{"formula": "α-cristobalite SiO2(101) with a single-silanol density of 4.9 nm⁻²", "case": "reaction O-AlCl2* + OH → O-AlCl(OH)* + Cl (ligand's substitution by a radical; following O-H* + AlCl3 → O-AlCl2* + HCl; the grafted Al is bonded to one O and one OH of the surface), 1.63 nm² cell", "xc": "rev-vdW-DF2//r2SCAN+rVV10", "remark": "not checked against measurements; an electron probably moves on adsorption; the surface has already gained unpaired spins", "activation energy Ea measured from the adsorbed state [eV]": 0.26, "overall energy barrier including desorption (largest rise from any state to a subsequent one) [eV]": 0.66}
{"formula": "otherwise Cl-covered Si(001)-2×1", "case": "reaction SiH4(g) → SiH3* + H* (dissociative adsorption) at the two atoms of one dimer (bare Si and bare Si), 2.36 nm² cell", "xc": "r2SCAN+rVV10", "remark": "this method missed its lab check on barriers", "Ea from the adsorbed state [eV]": 0.23, "apparent activation energy (TS relative to the separated reactants) [eV]": -0.32, "ΔE‡_rev [eV]": 2.09}